Task: estimate the LAK on r²SCAN geometries result for an O atom (bonded to 2 In and 2 Zn; 2.69 Å from the defect) at an O vacancy holding one H (charge -1; as H on metal; the missing O was bonded to 3 In; nearest metals In at 1.6 Å, In at 1.9 Å, In at 2.1 Å, Zn at 3.0 Å and Zn at 3.3 Å) in amorphous InGaZnO4 of low density (4.75 g/cm³) (remark: such values missed their lab check; a learned potential made the glass; it may ionize in a larger cell; metals trap two of the electrons, and in HSE06 such forms are almost never as stable as charge +1).
Answer: C_Q(¹⁷O) -1.83 MHz